## gaseous VO(OH)2⁻, anion of: dihydroxooxovanadium
ωB97M-V//ωB97X-D3(BJ) results
spin multiplicity of the ground state: 3

## gaseous W(NH3), name: amminetungsten
ωB97M-V//ωB97X-D3(BJ) results
spin multiplicity of the ground state: 5